First-principles data

C8H7I2NS2 [Pna21]; r²SCAN+rVV10; energy above hull (E_hull) 183 meV atom⁻¹; cohesive energy per atom 4.61 eV per atom; crystallographic density Dx 2.49 g cm⁻³; ΔEf with SOC -0.017 eV per atom
Y2MnHfO6 [P21/c]; HSE06 hybrid DFT; size of the largest magnetic moment inside any manganese atomic sphere 4.20 μ_B